Computed values

Q: What does DFT (PBEsol) give for tetragonal AsBaNi₂P (I4mm) (+1% biaxial strain in the (001) plane)?
A: The energy relative to the unstrained structure is 0.946 meV/atom and the mean biaxial stress (tension positive) is 0.944 GPa.

Q: What does DFT (PBE) give for tetragonal KLaO₆Ti₂ (P4/mmm) (-2.4% biaxial strain in the (001) plane, other dimensions held)?
A: The energy relative to the unstrained structure is 19.33 meV/atom and the mean biaxial stress (tension positive) is -10.83 GPa.

Task: estimate the r2SCAN meta-GGA result for hexagonal B₂Co₃Zr (P6/mmm) (+2% uniaxial strain along [11-20]) (remark: doubtful).
Answer: energy relative to the unstrained structure 3.704 meV/atom

Task: estimate the DFT (PBEsol) result for tetragonal GePbSi₁₄ (P4̄2m) (-1% biaxial strain in the (100) plane).
Answer: energy relative to the unstrained structure 1.959 meV/atom and mean biaxial stress (tension positive) -1.507 GPa

Task: estimate the DFT-LDA result for RuFeTe4 (P2/m) (+2% uniaxial strain along [010]).
Answer: energy relative to the unstrained structure 4.535 meV/atom and axial stress under uniaxial loading (tensile positive) 3.457 GPa

Task: estimate the PBE+D3(BJ) result for In2AlAs2Sb (Imm2) (+2.25% shear strain between [010] and [001]).
Answer: energy relative to the unstrained structure 1.539 meV/atom and shear stress τ 0.767 GPa

Task: estimate the MACE-MPA-0+D3(BJ) (machine-learned potential) result for rutile O₂Ti (P4₂/mnm) (+1.5% biaxial strain in the (001) plane, other dimensions held).
Answer: energy relative to the unstrained structure 6.208 meV/atom and mean biaxial stress (tension positive) 6.077 GPa

Q: What does vdW-DF give for cubic AlLi₂Rh (F4̄3m) (+3.6% uniaxial strain along [110], other dimensions held) (remark: doubtful)?
A: The energy relative to the unstrained structure is 7.438 meV/atom.

Task: estimate the GFN1-xTB (tight binding) result for hexagonal close-packed Ru (-2.4% biaxial strain in the (10-10) plane).
Answer: energy relative to the unstrained structure 25.43 meV/atom and mean biaxial stress (tension positive) -13.49 GPa

Q: What does DFT-LDA give for Hg5S2Se2Te (Imm2) (+4.5% shear strain between [010] and [100])?
A: The energy relative to the unstrained structure is 1.373 meV/atom and the shear stress τ is 0.357 GPa.

Q: What does DFT (PBE) give for an atomically thin sheet of ordered HfS₁.₅Se₀.₅ (+1.5% uniaxial strain in its plane, at right angles to a shortest lattice vector)?
A: The energy relative to the unstrained structure is 1.909 meV/atom and the in-plane uniaxial stress (+ tensile, − compressive) is 1.096 N/m.

Q: What does non-SCC DFTB (tight binding) give for low cristobalite (O₂Si) (-0.5% uniaxial strain along [001])?
A: The energy relative to the unstrained structure is 0.037 meV/atom and the axial stress under uniaxial loading (tensile positive) is -0.179 GPa.

Q: What does PET-MAD-S 1.6 (machine-learned potential) give for tetragonal Mo₄N₄Ta₃W (P4mm) (-1.5% biaxial strain in the (001) plane)?
A: The energy relative to the unstrained structure is 10.25 meV/atom and the mean biaxial stress (tension positive) is -9.237 GPa.

Q: What does DFT (PBEsol) give for orthorhombic Hg₂PbTe₄Zn (Pmm2) (+0.5% biaxial strain in the (001) plane)?
A: The energy relative to the unstrained structure is 0.137 meV/atom and the mean biaxial stress (tension positive) is 0.138 GPa.

Task: estimate the GFN1-xTB (tight binding) result for rhombohedral Bi₂Te₃ (R3̄m) (+1.2% biaxial strain in the (0001) plane).
Answer: energy relative to the unstrained structure 1.170 meV/atom and mean biaxial stress (tension positive) 0.535 GPa

Q: What does DFT (PBE) give for LaYAl2O6 (R32) (+1% biaxial strain in the (0001) plane, other dimensions held)?
A: The energy relative to the unstrained structure is 2.896 meV/atom and the mean biaxial stress (tension positive) is 4.614 GPa.

Task: estimate the PET-MAD-S 1.6 (machine-learned potential) result for rhombohedral Cs₂O (R3̄m) (+4.5% shear strain between [0001] and [1-100]).
Answer: energy relative to the unstrained structure 0.876 meV/atom and shear stress τ 0.128 GPa

Task: estimate the rigid-ion Morse (force field) result for orthorhombic GeO₆Si₂ (C222) (+2% uniaxial strain along [010]).
Answer: energy relative to the unstrained structure 1.984 meV/atom and axial stress under uniaxial loading (tensile positive) 2.171 GPa

Q: What does PET-MAD-S 1.6 (machine-learned potential) give for orthorhombic AuPb₄ (Ccce) (+4.5% shear strain between [100] and [001])?
A: The energy relative to the unstrained structure is 2.833 meV/atom and the shear stress τ is 0.684 GPa.

Task: estimate the CHGNet 0.3.0 (machine-learned potential) result for cubic AsTe (Fm3̄m) (+0.8% uniaxial strain along [111]).
Answer: energy relative to the unstrained structure 0.108 meV/atom and axial stress under uniaxial loading (tensile positive) 0.181 GPa

Q: What does SevenNet-l3i5 (machine-learned potential) give for Ge3Si2 (R3m) (-1.5% biaxial strain in the (100) plane)?
A: The energy relative to the unstrained structure is 4.536 meV/atom and the mean biaxial stress (tension positive) is -2.215 GPa.

Task: estimate the DFT-LDA result for Ta2O5 (Pbam) (+2.4% biaxial strain in the (010) plane).
Answer: energy relative to the unstrained structure 2.510 meV/atom and mean biaxial stress (tension positive) 1.222 GPa

Task: estimate the DFT-LDA result for trigonal ordered CdS₀.₅Te₀.₅ (P3m1) (+2% biaxial strain in the (0001) plane).
Answer: energy relative to the unstrained structure 5.926 meV/atom and mean biaxial stress (tension positive) 1.613 GPa

Task: estimate the SevenNet-l3i5 (machine-learned potential) result for tetragonal FeRu (P4/mmm) (+1% uniaxial strain along [100], other dimensions held).
Answer: energy relative to the unstrained structure 1.616 meV/atom and axial stress under uniaxial loading (tensile positive) 4.069 GPa

Task: estimate the DFT (PBEsol) result for trigonal ordered InP₀.₅As₀.₅ (P3m1) (-0.5% uniaxial strain along [0001]).
Answer: energy relative to the unstrained structure 0.216 meV/atom and axial stress under uniaxial loading (tensile positive) -0.518 GPa

Task: estimate the GFN1-xTB (tight binding) result for orthorhombic ordered AlP₀.₂₅As₀.₅Sb₀.₂₅ (Pmm2) (+2.4% uniaxial strain along [100], other dimensions held).
Answer: energy relative to the unstrained structure 4.392 meV/atom and axial stress under uniaxial loading (tensile positive) 2.535 GPa

Q: What does DFT-LDA give for Sb2Se2Te (R-3m) (+2% biaxial strain in the (0001) plane)?
A: The energy relative to the unstrained structure is 5.355 meV/atom and the mean biaxial stress (tension positive) is 1.642 GPa.

Q: What does GFN1-xTB (tight binding) give for SnSi3C2Ge2 (Cm) (+1% biaxial strain in the (001) plane)?
A: The energy relative to the unstrained structure is 1.849 meV/atom and the mean biaxial stress (tension positive) is 1.753 GPa.

Task: estimate the MACE-MPA-0 (machine-learned potential) result for In4P3As (Amm2) (+1% uniaxial strain along [001]).
Answer: energy relative to the unstrained structure 0.375 meV/atom and axial stress under uniaxial loading (tensile positive) 0.447 GPa

Q: What does PET-OMat-S (machine-learned potential) give for tetragonal CeCu₂GeSi (I4mm) (+1.6% biaxial strain in the (100) plane)?
A: The energy relative to the unstrained structure is 5.470 meV/atom and the mean biaxial stress (tension positive) is 3.130 GPa.

Q: What does GFN1-xTB (tight binding) give for rhombohedral ordered In₀.₅Ga₀.₅N (R3m) (-1% uniaxial strain along [0001])?
A: The energy relative to the unstrained structure is 0.573 meV/atom and the axial stress under uniaxial loading (tensile positive) is -1.237 GPa.

Q: What does DFT (PBE) give for vacancy-ordered double perovskite Cs2SnCl6 (Fm-3m) (-3% biaxial strain in the (110) plane)?
A: The energy relative to the unstrained structure is 3.277 meV/atom and the mean biaxial stress (tension positive) is -0.525 GPa.